Computed values

r²SCAN gives TaNiF6 in P4/mmm, #123 (P4/mmm site ordering, fraction of unlike pairs = 33%) a cell volume per atom of 16 Å³ per atom.
r²SCAN gives Cr4Nb5 in I4/mmm, #139 a cell volume per atom of 15 Å³ per atom.